Task: estimate the rev-vdW-DF2 result for the reaction CCC* → C2* + C* on Si-terminated TiSi(210) (axes b < c < a) (remark: not checked against measurements; the surface itself rearranges).
Answer: reaction energy for separately adsorbed reactants and products 0.77 eV

Task: estimate the optB88-vdW on rev-vdW-DF2 geometries result for an ordered monolayer of the thiol C12H26S (R-SH → RS* + ½ H2, R = dodecyl) on clean Ru(0001) (4.54 molecules per nm², 2 per cell) (remark: this kind of calculation missed its lab check; such changes were mostly too negative; noisy by about 0.05 eV).
Answer: work function difference (coated minus uncoated) -1.98 eV

Q: What does rev-vdW-DF2 give for the reaction AlH3(N(CH3)3)* → AlH3* + N(CH3)3* on Mo(110) precovered with 10.7 F per nm² (1.12 nm² cell) (remark: this method missed its lab check on clean surfaces' barriers; the layer has a lower arrangement that the search missed; the barrier may be too high, as the path starts above the reactants' lowest state; the layer rearranges into a higher form than its reference, and a lower one may exist; the clean surface was searched harder than the layer; only an estimate, as no saddle converged)?
A: The ΔΔE_TS (covered − clean, each vs. gas phase) is 0.68 eV.

Q: What does CCSD(T)//ωB97X-D3(BJ) give for the gas-phase dissociation SnH3Cl → SnH2Cl + H (remark: not checked against measurements)?
A: The ΔE$_{diss}$(0 K) is 3.17 eV.

Q: What does PBE0-D3(BJ)//ωB97X-D3(BJ) give for SiF$_{2}$⁻ formation through loss of neutral SiH$_{3}$O in DEA to gaseous SiF$_{2}$(OSiH$_{3}$) (remark: not checked against measurements)?
A: The 0 K thermochemical limit for the reaction is 3.18 eV.

Q: What does CCSD(T)//ωB97X-D3(BJ) give for O atom elimination from Ta(O)H upon gas-phase electron capture to leave the TaH⁻ anion (remark: not checked against measurements; a ground state's spin is unsure)?
A: The 0 K thermochemical limit for the reaction is 7.20 eV.

Task: estimate the LAK on r2SCAN geometries result for an O atom (bonded to 1 In and 2 Ga; 3.74 Å from the defect) at interstitial H (charge +1; as a hydroxyl; nearest metals Ga at 2.3 Å, Zn at 2.6 Å, In at 2.8 Å, In at 2.9 Å and In at 3.0 Å) in amorphous InGaZnO4 (remark: such values missed their lab check; a learned potential made the glass; includes a lasting rearrangement of the glass).
Answer: electric quadrupole coupling constant C_Q of the O-17 nucleus 5.07 MHz

Task: estimate the optB88-vdW//r2SCAN+rVV10 result for iodoethane adsorbed on methylated a-SiO$_{2}$ (SiOCH model) with 2.8 Si-CH$_{3}$ and 1.4 OH per nm² (1.45 nm² cell) (remark: not checked against measurements; one patch of a glass that a learned potential made; the slab may have a lower form).
Answer: energy change on adsorption of the intact molecule (negative if bound) -0.73 eV

Task: estimate the binary-encounter-Bethe (BEB) theory on Hartree-Fock orbitals with an ωB97M-V threshold result for gaseous IrH2Cl2 (name: dichlorodihydridoiridium) (remark: not checked against measurements; Hartree-Fock's electronic state may differ from DFT's).
Answer: maximum total electron-impact ionization cross section 11.9 Å² and electron impact energy at maximum σ$_{ion}$ 74 eV

Q: What does scalar-relativistic PBE0 give for a neutral He atom interacting with a neutral W atom in vacuum (lowest electronic state found, head-on collision, by centre-of-mass energy) (remark: not checked against measurements; lacks spin-orbit coupling, which matters here)?
A: The distance of closest approach r$_{0}$ at E = 1 eV is 1.812 Å, the distance of closest approach r$_{0}$ at E = 3 eV is 1.456 Å, the distance of closest approach r$_{0}$ at E = 10 eV is 1.165 Å, the distance of closest approach r$_{0}$ at E = 30 eV is 0.923 Å and the distance of closest approach r$_{0}$ at E = 100 eV is 0.667 Å.

Task: estimate the HSE06 (partly with r2SCAN force constants) + T-matrix and Boltzmann transport result for P on As's site in zinc-blende AlAs (F-43m) (neutral) (remark: the same calculation in r2SCAN missed its lab check).
Answer: κ$_{L}$ at 300 K with 1 × 10¹⁷ defects/cm³ 100 W/(m K), lattice thermal conductivity (LTC) with 1 × 10^18 defects/cm^3 at T = 300 K 99.2 W/(m K), lattice thermal conductivity at 300 K for a defect concentration of 1 × 10¹⁹ cm⁻³ 92.3 W/(m K), κ$_{ph}$ (T = 300 K, N$_{def}$ = 1 × 10²⁰ cm⁻³) 64.2 W/(m K) and κ$_{L}$ at 300 K with 1 × 10²¹ defects/cm³ 28.0 W/(m K)

Task: estimate the rev-vdW-DF2 result for GaCl$_{3}$ on clean Ir(111) (coverage 0.98 per nm², intact) (remark: at best metastable, as a reacted form is lower in r2SCAN+rVV10).
Answer: shortest bond from adsorbate Ga to surface Ir 2.42 Å